CdZnTe2 in P3m1, on the lattice of MgZnTe2 by HSE06 -> computed Eg^dir 1.725 eV
LaAuGe in P-6m2 by PET-OMat-S (machine-learned potential) -> min. optical phonon freq. at Γ (imag. as negative) -30.59 cm^-1
LaYCN2O2 in P3m1, at 5 GPa by LDA -> atomic volume 14.1 Å^3/atom
Cu3In3SiSe8 in P-4, on the lattice of Cu3Ga3SiSe8 by PBEsol (remark: without LO-TO splitting) -> highest Γ-point phonon frequency 436 cm^-1
Sr6SnS8 in Fm-3m by r2SCAN -> min. optical phonon freq. at Γ (imag. as negative) 73.12 cm^-1, average electronic part of the relative permittivity 4.337, zero-frequency electronic refractive index (directional average) 2.082, refractive index difference ne − no 0.000
TiMoC2 in R3m by HSE03 -> atomic volume 10.1 Å^3/atom
HfSnO4 in I4_1/a by vdW-DF-cx -> atomic volume 11.5 Å^3/atom
chalcopyrite CuGaTe2 in I-42d, +3% uniaxial strain along [100] by HSE06 -> atomic volume 27.9 Å^3/atom
Sc2AlGa in P4/mmm by HSE06 -> density of states within about 0.2 eV of the Fermi energy 0.320 states/eV per atom, Fermi velocity averaged over the Fermi surface 5.058 10⁵ m/s
SrAlGaS4 in I222 by PET-OMat-S (machine-learned potential) -> atomic volume 24.2 Å^3/atom
TiNbSe4 in P2/m by r²SCAN+D3(BJ) -> atomic volume 21.8 Å^3/atom
SrCr2Sb2 in P-3m1 by MS-B86bl -> atomic volume 28.4 Å^3/atom